{"compound": "CsKS", "space_group": "P4/nmm", "method": "DFT (r2SCAN)", "density [g/cm³]": 3.12, "energy above competing phases [meV/atom]": 16}
{"compound": "BaLaCu2O4", "space_group": "I-42m", "method": "DFT (PBE)", "density [g/cm³]": 6.49, "energy above competing phases [meV/atom]": 120, "cohesive energy [eV/atom]": 5.07, "states at Fermi level [per eV per atom]": 0.33}
{"compound": "ScNbN2", "space_group": "P63/mmc", "method": "DFT (r2SCAN)", "density [g/cm³]": 6.38, "energy above competing phases [meV/atom]": -107, "cohesive energy [eV/atom]": 6.88}
{"compound": "LuMoF5", "space_group": "P4/m", "method": "r2SCAN+U", "formation energy [eV per atom]": -3.39}
{"compound": "RbZn4Sb3", "space_group": "P4/mmm", "method": "r2SCAN+rVV10", "volume [Å³ per atom]": 26.4}
{"compound": "V3Mn6AlSi2", "space_group": "Immm", "system": "double counting: fixed, kelvin: 600", "method": "PBEsol+DMFT at 600 K with a fixed double counting", "magnetic ions' share of the states at the poorer edge of the gap by DMFT, taken as 0 if there is no gap or a wide band sets it [%]": 0.0}
{"compound": "V3O4", "space_group": "I41md", "method": "r2SCAN+U", "volume [Å³ per atom]": 10.8}
{"compound": "ZrPdB", "space_group": "F-43m", "method": "DFT (r2SCAN)", "formation energy [eV per atom]": -0.36}